Task: estimate the rev-vdW-DF2 result for Ge2BiGaTe5 (space group R3m, rhombohedral).
Answer: E_form -0.14 eV/atom

Q: What does r2SCAN give for Ag2Au3 (space group P-3m1, trigonal) (remark: doubtful: it includes the strain energy of another functional's geometry)?
A: The E_form is 0.09 eV/atom.